Q: What does SCAN+rVV10 give for the (110) surface plane of ordered In0.5Ga0.5S0.5Se0.5 (Pmn21) (film thickness 11.8 Å) (remark: doubtful: the cells may differ in a second way, such as a distortion that only some of them made, so their differences needn't come from the stated change)?
A: The EA is 3.81 eV.

Q: What does GGA-PBEsol give for zirconium titanium nitride (ZrTi5N6) (P4/mmm)?
A: The density of electronic states g(E) within roughly 0.4 eV on either side of the Fermi level is 0.398 states/eV per atom.

Q: What does r²SCAN give for Bi at the Sb position (Bi(Sb)) in ordered In0.5Al0.5P0.5Sb0.5 (P3m1) (11.1% Bi doping)?
A: The density of electronic states g(E) within roughly 0.4 eV on either side of the Fermi level is 0.070 states/eV per atom.

Q: What does r²SCAN+D3(BJ) give for Y at the Pd position (Y(Pd)) (site 2 of 2) in TiAl3-type TaPd3 (sublattice concentration 1/27)?
A: The density of electronic states g(E) within roughly 0.4 eV on either side of the Fermi level is 0.483 states/eV per atom.